As substituting for Si at the Σ3 (112)[1-10] symmetric tilt grain boundary in fluorite CoSi2, one solute atom per 1.04 nm² by r2SCAN meta-GGA (remark: not checked against measurements; the fracture surfaces are metastable) => change in Griffith work of interfacial separation per solute atom (Rice-Wang, negative if embrittling), solute at the energetically preferred site on either fracture surface -1.26 eV, Δ(2γ_int), solute at its most stable site on either fracture surface -0.19 J m-2, E$_{seg}$^FS (substitutional in bulk CoSi$_2$ → lowest-energy site on either fracture surface, negative = bound) -1.43 eV
substitutional Zn at the Al site of the Σ5 (310)[001] symmetric tilt grain boundary in CsCl-type NiAl, A = 0.78 nm² per solute by RPBE (remark: not checked against measurements) => change in Griffith work of interfacial separation per solute atom (Rice-Wang, negative if embrittling), solute at the energetically preferred site on either fracture surface -0.28 eV
interstitial H at the Σ3 (111)[1-10] symmetric tilt grain boundary in CsCl-type RuAl, one solute atom per 0.62 nm² by RPBE (remark: not checked against measurements; the fracture surfaces are metastable) => change in Griffith work of interfacial separation per solute atom (Rice-Wang, negative if embrittling), solute at the energetically preferred site on either fracture surface -1.10 eV
Ta at the (11-23)[1-100] symmetric tilt grain boundary in hcp Ru, one solute atom per 0.83 nm² by DFT (PBEsol) (remark: only its sign in r2SCAN was checked against measurements) => Rice-Wang strengthening energy per solute atom (positive = strengthening, negative = embrittling), solute left at its as-cleaved site 0.48 eV
interstitial F at the coincidence interface of Al3Sc(111) with two sheets of graphene, one solute atom per 0.87 nm², matched at 3:16 surface cells, rotated by 30°, graphene strained by 1.8% and 1.8% by RPBE+D4 (remark: the same calculation in r2SCAN missed its lab check; an idealized interface, with no sites tried inside the graphene) => Rice-Wang strengthening energy per solute atom (positive = strengthening, negative = embrittling), solute remaining on the Al$_3$Sc surface -0.20 eV
Cl replacing Al at the coincidence interface between Al$_3$Sc(111) and Ru(0001), 1 solute per 0.87 nm², 3:13 surface unit cell match, twist angle 16.1°, Ru strain 2.7% and 2.7% by DFT (PBEsol) (remark: the same calculation in r2SCAN missed its lab check; an idealized interface, with no sites tried inside the Ru; the two sides sheared, so it depends on the coverage; the conductor would break within itself first) => Rice-Wang strengthening energy per solute atom (positive = strengthening, negative = embrittling), solute remaining on the Al$_3$Sc surface -1.92 eV
W_Sc at the Σ5 (310)[001] STGB in L1₂ Al$_3$Sc, A = 1.06 nm² per solute by DFT (PBEsol) (remark: not checked against measurements) => change in Griffith work of interfacial separation per solute atom (Rice-Wang, negative if embrittling), solute at the energetically preferred site on either fracture surface 0.11 eV
O at the Mo(110)/TiN(111) coincidence interface with Ti-terminated TiN, one impurity atom per 0.98 nm², near-coincidence match of 14:13 surface cells, in-plane rotation 0.8°, misfit accommodated by straining TiN 0.2% and -2.7% by DFT (PBEsol) (remark: the same calculation in r2SCAN missed its lab check; an idealized interface, with no sites tried inside the TiN) => Rice-Wang strengthening energy per solute atom (positive = strengthening, negative = embrittling), solute remaining on the TiN surface -2.11 eV